Calculated properties

When Pt2NiCoFe12 (No. 139) is calculated with DFT-LDA (remark: doubtful: it includes the strain energy of another functional's geometry), the energy of mixing from Fe6CoPt and Fe6NiPt in the P4/mmm structure is 3.229 meV/atom.